Simulation summary

Crystal & Space group & Case & Functional & Cell volume per atom [Å³ per atom] \\
\hline
HfSiC$_2$ & Pmc2$_1$, orthorhombic & - & DFT (r2SCAN) & 13 \\
Ga$_2$GeO$_5$ & Pnnm, orthorhombic & under an applied pressure of 10 GPa & DFT (r2SCAN) & 12 \\